MoGeSi (Cmcm) by DFT-r2SCAN => density 7.67 g/cm³, E$_{hull}$ (compound itself excluded from the hull) 60 meV per atom, cohesion energy 4.97 eV/atom, electronic density of states at the Fermi level N(E$_{F}$) 0.07 per eV per atom
cobalt telluride CoTe$_{3}$ (Im-3) by r2SCAN+rVV10 => density 7.01 g/cm³, E$_{hull}$ (compound itself excluded from the hull) 137 meV per atom, cohesion energy 3.13 eV/atom, electronic density of states at the Fermi level N(E$_{F}$) 0.19 per eV per atom
CuNbN2 (R-3m) by DFT-r2SCAN => density 6.18 g/cm³, E$_{hull}$ (compound itself excluded from the hull) 135 meV per atom, cohesion energy 5.55 eV/atom
Nb$_{6}$LiSb$_{4}$Te$_{10}$ (I-43m) by DFT-r2SCAN => density 7.87 g/cm³, E$_{hull}$ (compound itself excluded from the hull) 93 meV per atom, cohesion energy 3.91 eV/atom, electronic density of states at the Fermi level N(E$_{F}$) 0.31 per eV per atom